Calculated properties

amorphous InGaZnO4 (cooled at 3 K/ps), O atom (bonded to 1 In, 1 Ga and 1 Zn; 2.84 Å from the defect) at interstitial H (charge -1; as H on metal; nearest metals Zn at 1.7 Å, Zn at 1.9 Å, In at 2.2 Å, Ga at 2.7 Å and Ga at 3.1 Å) by HSE06 on r2SCAN geometries (remark: such values missed their lab check; a learned potential made the glass; usually not the lowest form at this charge; includes a lasting rearrangement of the glass) -> C_Q(¹⁷O) 4.89 MHz